Computed values

Compound, Space group, Method, Result
tetragonal AlIn2Hf5, No. 139, r2SCAN meta-GGA, nearest-neighbour Hf–Al distance 3.05 Å; nearest-neighbour Hf–Hf distance 3.05 Å; nearest-neighbour In–In distance 3.05 Å
orthorhombic AlGaCaS4, No. 63, r2SCAN meta-GGA, nearest-neighbour Al–S distance 2.25 Å; nearest-neighbour Ga–S distance 2.27 Å; nearest-neighbour Ca–S distance 2.81 Å
VWIr6, P4/mmm, r2SCAN meta-GGA, nearest-neighbour Ir–Ir distance 2.70 Å; nearest-neighbour V–Ir distance 2.71 Å; nearest-neighbour W–Ir distance 2.72 Å
tetragonal Ni2MgLa2, No. 127, r2SCAN meta-GGA, nearest-neighbour Ni–Ni distance 2.58 Å; nearest-neighbour La–Ni distance 2.97 Å; nearest-neighbour Mg–Ni distance 3.04 Å
orthorhombic Zn2Mg3Sc2, No. 65, r2SCAN meta-GGA, nearest-neighbour Zn–Zn distance 2.56 Å; nearest-neighbour Mg–Zn distance 2.77 Å; nearest-neighbour Sc–Zn distance 2.86 Å; nearest-neighbour Mg–Mg distance 3.16 Å
Mg2NiGa8, P4/mmm, r2SCAN meta-GGA, nearest-neighbour Ni–Ga distance 2.46 Å; nearest-neighbour Ga–Ga distance 2.66 Å; nearest-neighbour Mg–Ga distance 2.88 Å
orthorhombic Pt2RhMo, No. 25, r2SCAN meta-GGA, nearest-neighbour Rh–Pt distance 2.68 Å; nearest-neighbour Mo–Pt distance 2.69 Å
orthorhombic Co4MgB4, No. 67, r2SCAN meta-GGA, nearest-neighbour B–B distance 1.74 Å; nearest-neighbour Co–B distance 1.96 Å; nearest-neighbour Mg–B distance 2.52 Å
tetragonal Al2MnTi, No. 123, r2SCAN meta-GGA, nearest-neighbour Al–Al distance 2.78 Å; nearest-neighbour Ti–Mn distance 2.78 Å
K2LaPuO6, Fm-3m, r2SCAN meta-GGA, nearest-neighbour Pu–O distance 2.00 Å; nearest-neighbour La–O distance 2.37 Å; nearest-neighbour K–O distance 3.10 Å
tetragonal Mg5Sc2Li, No. 139, r2SCAN meta-GGA, nearest-neighbour Li–Mg distance 3.08 Å; nearest-neighbour Mg–Mg distance 3.08 Å; nearest-neighbour Sc–Mg distance 3.18 Å
monoclinic FeZnRb5CsO5, No. 8, r2SCAN+U, nearest-neighbour Fe–O distance 1.87 Å; nearest-neighbour Zn–O distance 1.87 Å; nearest-neighbour Rb–O distance 2.70 Å; nearest-neighbour Cs–O distance 3.05 Å
Zr2W3Si4, P21/c, r2SCAN meta-GGA, nearest-neighbour Si–Si distance 2.46 Å; nearest-neighbour W–Si distance 2.49 Å; nearest-neighbour Zr–Si distance 2.71 Å
Mg3Au4Sn, Im-3m, r2SCAN meta-GGA, nearest-neighbour Au–Sn distance 2.88 Å; nearest-neighbour Mg–Au distance 2.88 Å
MnFeNi4, C2/m, r2SCAN meta-GGA, nearest-neighbour Ni–Ni distance 2.44 Å; nearest-neighbour Fe–Ni distance 2.46 Å; nearest-neighbour Mn–Ni distance 2.50 Å
monoclinic NpLi2GeSe4, No. 10, r2SCAN meta-GGA, nearest-neighbour Np–Se distance 2.78 Å; nearest-neighbour Ge–Se distance 2.81 Å; nearest-neighbour Li–Se distance 2.83 Å
monoclinic IrNbSi, No. 11, r2SCAN meta-GGA, nearest-neighbour Ir–Si distance 2.38 Å; nearest-neighbour Nb–Si distance 2.64 Å
HgC12N6H8Br2, P-1, r2SCAN+rVV10, nearest-neighbour C–H distance 1.08 Å; nearest-neighbour N–N distance 1.30 Å; nearest-neighbour C–N distance 1.33 Å; nearest-neighbour Hg–Br distance 2.53 Å
tetragonal Rh5TiP, No. 123, r2SCAN meta-GGA, nearest-neighbour Rh–P distance 2.37 Å; nearest-neighbour Rh–Rh distance 2.71 Å; nearest-neighbour Ti–Rh distance 2.71 Å
monoclinic Zn2Fe6CN, No. 12, r2SCAN meta-GGA, nearest-neighbour Fe–N distance 1.91 Å; nearest-neighbour Fe–C distance 1.92 Å; nearest-neighbour Fe–Zn distance 2.63 Å
Sc2ZrRh, P4/mmm, r2SCAN meta-GGA, nearest-neighbour Sc–Rh distance 2.78 Å; nearest-neighbour Sc–Zr distance 3.23 Å
orthorhombic CaTeO3 (calcium tellurite), No. 62, r2SCAN meta-GGA, nearest-neighbour Te–O distance 1.88 Å; nearest-neighbour Ca–O distance 2.36 Å
rhombohedral Bi2PaRb, No. 166, r2SCAN+rVV10, nearest-neighbour Pa–Bi distance 3.12 Å; nearest-neighbour Rb–Bi distance 3.73 Å
orthorhombic Zn2AgSr, No. 31, r2SCAN meta-GGA, nearest-neighbour Zn–Zn distance 2.66 Å; nearest-neighbour Ag–Zn distance 2.67 Å; nearest-neighbour Sr–Zn distance 3.35 Å
alpha-neodymium metaborate, -, r2SCAN meta-GGA, nearest-neighbour B–O distance 1.33 Å; nearest-neighbour Nd–O distance 2.38 Å
monoclinic Y4SiTe2Se, No. 10, r2SCAN+rVV10, nearest-neighbour Y–Si distance 2.81 Å; nearest-neighbour Y–Se distance 2.90 Å; nearest-neighbour Y–Te distance 3.08 Å
IBr3Cl, P1, r2SCAN+rVV10, nearest-neighbour Br–Br distance 2.39 Å; nearest-neighbour I–Cl distance 2.51 Å; nearest-neighbour I–Br distance 2.65 Å
ZrMnSi, Pnma, r2SCAN meta-GGA, nearest-neighbour Mn–Si distance 2.47 Å; nearest-neighbour Zr–Si distance 2.76 Å
orthorhombic Ir2CrTi3, No. 65, r2SCAN meta-GGA, nearest-neighbour Ti–Cr distance 2.55 Å; nearest-neighbour Ti–Ir distance 2.65 Å
rhombohedral Rh3La, No. 166, r2SCAN meta-GGA, nearest-neighbour Rh–Rh distance 2.62 Å; nearest-neighbour La–Rh distance 3.07 Å
monoclinic Al2Pd4Ti3, No. 12, r2SCAN meta-GGA, nearest-neighbour Pd–Al distance 2.63 Å; nearest-neighbour Ti–Pd distance 2.64 Å
rhombohedral Zn4LiP3, No. 166, r2SCAN meta-GGA, nearest-neighbour Zn–P distance 2.32 Å; nearest-neighbour Li–P distance 2.84 Å